Simulation summary

r²SCAN gives BeSiSb₂ (Amm2) an energy of formation of 0.10 eV per atom. LDA gives Nb3Pb2 (P4/mbm) (remark: doubtful: it includes the strain energy of another functional's geometry) an energy of formation of 0.42 eV per atom. GGA-PBEsol predicts that CoNi₃Ge₂ (P3m1) has an energy of formation of -0.29 eV per atom. HSE gives PbSnMgSe3 (P21/m) an energy of formation of -0.74 eV per atom. PBEsol+D3 gives Cd₂Al₂S₂Se₃ (P3̄m1) (remark: doubtful: it includes the strain energy of another functional's geometry) an energy of formation of -0.76 eV per atom. r²SCAN predicts that PtCuSn6 (R-3) has an energy of formation of -0.02 eV per atom. HSE predicts that NiTlTe (C2/m) has an energy of formation of -0.21 eV per atom. AM05 gives Ba₂CoCuN₂ (Pmmm) (remark: doubtful: it includes the strain energy of another functional's geometry) an energy of formation of -0.41 eV per atom. PET-OMat-S (machine-learned potential) predicts that Ag₇Co₃ (C2/m) has an energy of formation of 0.17 eV per atom. GGA-PBEsol gives MgCeRu2P2 (P-3m1) an energy of formation of -0.77 eV per atom. MACE-MPA-0 (machine-learned potential) gives ordered Nb₀.₇₅Ta₀.₂₅Ti (P4/mmm) (remark: doubtful: it relaxed to a cell whose proportions differ from the given one's by over 8%) an energy of formation of 0.08 eV per atom. RPA@r2SCAN predicts that CuAlTe₂ (Pm) (remark: doubtful: it includes the strain energy of another functional's geometry) has an energy of formation of -0.43 eV per atom. GGA-PBEsol gives TiCrP₈ (C2) an energy of formation of -0.42 eV per atom. PET-OMat-S (machine-learned potential) gives Ba₆MgAu (I4/mmm) an energy of formation of -0.16 eV per atom. Measurements on MgTiO3 (geikielite, R-3) find a formation enthalpy of -1572.6 kJ/mol, or -3.2598 eV/atom (298.15 K). r²SCAN gives MgTiO3 (P4mm) (remark: doubtful: it includes the strain energy of another functional's geometry) an energy of formation of -2.97 eV per atom. PET-OMAD-S (machine-learned potential) gives SrCd₃Au₄ (P3m1) an energy of formation of -0.28 eV per atom.